First-principles data

r²SCAN shifted to the HSE06 gap run on O₉P₂Ti₂ [C2/m] finished: onset of direct absorption at 1 per μm = 4.49 eV, calculated onset above band gap = 0.21 eV, onset of direct absorption at 10 per μm = 4.68 eV, direct absorption at 589 nm = 0.00 per μm, efficiency of an ideal solar cell 0.5 μm thick by direct absorption = 0.0 %
r²SCAN+rVV10 shifted to the HSE06 gap run on Al₂MgTe₄ [I4̄] finished: onset of direct absorption at 1 per μm = 3.25 eV, calculated onset above band gap = 0.32 eV, onset of direct absorption at 10 per μm = 3.60 eV, direct absorption at 589 nm = 0.00 per μm, efficiency of an ideal solar cell 0.5 μm thick by direct absorption = 2.8 %